Formula & Symmetry & System & Method & Remark & Result & experimental value \\
\hline
Mg6SeTe5 & P3m1 & - & MACE-MPA-0 (machine-learned potential) & - & bulk modulus 36 GPa & - \\
monoclinic TaSbO$_5$ & Pm, no. 6 & - & DFT-PBE & - & calculated largest gap near E$_F$ 1.035 eV; calculated ε(lowest unoccupied) − ε(highest occupied) 1.035 eV & - \\
Sn$_3$ZnO$_4$ & - & two-dimensional crystal & DFT-PBE & doubtful & electron affinity χ 2.35 eV & - \\
hawleyite (CdS) & - & (110) surface plane, 16.7 Å slab & DFT (r2SCAN) & - & valence band maximum below the vacuum level 6.26 eV & CdS (phase not stated): ionisation energy 6.7 eV (single crystal, (110) face, 1x1 surface) \\
tetragonal Mg$_2$Co$_3$Ni$_3$C$_2$ & P$\bar{4}$m2, no. 115 & - & DFT-PBEsol & - & lattice constant a 3.741 Å; cell length c 7.512 Å & - \\
tetragonal ZrMo$_2$ & I4$_1$/amd, no. 141 & neutral Zr vacancy (VZr), 24-atom supercell at -0.8% (001) epitaxial strain & DFT (LDA) & - & density of states within about 0.4 eV of the Fermi energy 0.864 states/eV per atom & - \\
(11$\bar{2}$0) rhombohedral ordered Ga$_{0.5}$Al$_{0.5}$Sb$_{0.75}$As$_{0.25}$ surface & R3m, no. 160 & 8.7 Å slab & PET-OMAD-S (machine-learned potential) & - & γ$_{surf}$ 0.54 J m⁻² & - \\
GaAlNP & P3m1 & (11-20) surface, 8.6 Å film & DFT (LDA) & - & γ$_{surf}$ 0.54 J m⁻² & - \\
monoclinic Al$_6$As$_2$PSb$_3$ & Cm, no. 8 & - & SevenNet-l3i5 (machine-learned potential) & - & mean atomic volume 26.5 Å³ per atom & - \\
(010) orthorhombic InSc$_2$N$_3$ surface & Immm, no. 71 & 9.1 Å slab & optB88-vdW & doubtful: it includes the strain energy of another functional's geometry & γ$_{surf}$ 1.19 J m⁻² & - \\
tetragonal Al$_3$Sn & I4/mmm, no. 139 & neutral Sn vacancy (VSn), 32 atoms per supercell & DFT-PBE & - & density of states within about 0.4 eV of the Fermi energy 0.428 states/eV per atom & - \\
rhombohedral ordered InGaSb$_{0.5}$As$_{0.5}$Bi & R3m, no. 160 & - & PBE+D3 & - & density of states within about 0.4 eV of the Fermi energy 0.136 states/eV per atom & - \\
orthorhombic PtSi & Pnma & Ni substituting for Pt, 1 in 16 & DFT-PBE & - & substitution energy E$_{sub}$ 0.34 eV & - \\
cubic AuPdZn$_2$ & Fm$\bar{3}$m, no. 225 & - & DFT-PBE & - & ΔE$_f$ -0.38 eV per atom & - \\
(10$\bar{1}$0) CsNiCl3-type CsCdBr$_3$ surface & - & 20.5 Å slab & HSE06@PBE & - & valence band maximum below the vacuum level 6.64 eV & - \\
(10$\bar{1}$0) trigonal Sn$_3$STe$_2$ surface & P$\bar{3}$m1, no. 164 & 15.0 Å slab & DFT (LDA) & doubtful: the gap is so narrow that the bands may be crossed or inverted & calculated bandgap 0.09 eV & - \\
RuNi & - & (100)-oriented film, ~8 Å thick ({111} of the parent cubic lattice), outermost Ni replaced by Rh & DFT (LDA) & - & density of states within about 0.2 eV of the Fermi energy 1.424 states/eV per atom & - \\
(100) orthorhombic CoFe surface & Cmmm, no. 65 & 8.3 Å slab & DFT-PBE & - & net magnetic moment μ 2.23 μ_B/atom & - \\
trigonal NbSn$_2$S$_6$ & P$\bar{3}$m1, no. 164 & Cl on the S site (ClS) (site 1 of 3), substituted fraction x = 1/24 & rVV10 & - & lattice constant a 3.644 Å; cell length c 17.62 Å; ⟨d$_{NN}$⟩ (dopant site, 3-fold coordination) 2.768 Å; relative variation of the volume per atom 0.789 % & - \\
monoclinic ordered Sn$_{0.75}$Ge$_{0.25}$ & Cc, no. 9 & - & DFT (r2SCAN) & - & calculated density 6.110 g/cm³; average nearest-neighbour interatomic distance 2.671 Å; lattice constant a 10.82 Å; b-axis lattice constant 7.768 Å; cell length c 7.723 Å; lattice angle β of the conventional cell 134.1 deg & - \\
(10$\bar{1}$0) trigonal Ti$_3$CN$_2$ surface & P$\bar{3}$m1, no. 164 & 5.2 Å slab & DFT-PBE & - & γ$_{surf}$ 2.96 J m⁻² & - \\
trigonal Ti$_2$CN & P$\bar{3}$m1, no. 164 & - & DFT-PBE & - & mean atomic volume 10.0 Å³ per atom & - \\
TaNb5CN2 & Cm & - & DFT-PBE & - & density of states within about 0.4 eV of the Fermi energy 0.376 states/eV per atom; mixing enthalpy with respect to P$\bar{3}$1m Ta$_6$CN$_2$ and P$\bar{3}$1m Nb$_6$CN$_2$ -2.540 meV per atom & - \\
FeCl2 & R-3m & sheet, 1 layer & DFT-PBEsol & - & calculated bandgap 0.00 eV & - \\